DFT results

compound, space group, theory, result
C2 Si1 Ti1, R3m, DFT-PBE, orientationally averaged effective hole mass (harmonic average) 1.421 m_e
NaNbN2, R-3m, DFT-PBEsol, minimum optical phonon frequency ω_min at the Γ point (imaginary modes negative) -82.36 cm^-1; mean high-frequency relative permittivity 10.68; zero-frequency electronic refractive index (directional average) 3.268